Computed values

- Si4O5N2 on (001)-oriented Si, Si dangling bond (backed by three Si, a model of the Pb1 centre) near the interface, 1.0 Å into the Si from interface 2, total charge +1, reaction: Si-H → bare Si + H in a nearby bond: HISS (remark: one path at one site in one model; the products have a lower arrangement; the same calculation in HSE06 missed its lab check) energy of the final state relative to the neutral passivated site alone and a hole at the valence edge of Si 1.73 eV
- near-interface Si dangling bond with three Si neighbours in HfO2/SiO2/Si(001), 0.4 Å into the Si from interface 1, the upper (001) face of Si against SiO2, total charge +1, reaction: Si-H → bare Si + H in a nearby bond: HISS (remark: one path at one site in one model; the products have a lower arrangement; the same calculation in HSE06 missed its lab check) energy of the final state relative to the neutral passivated site alone and a hole at the valence edge of Si 1.56 eV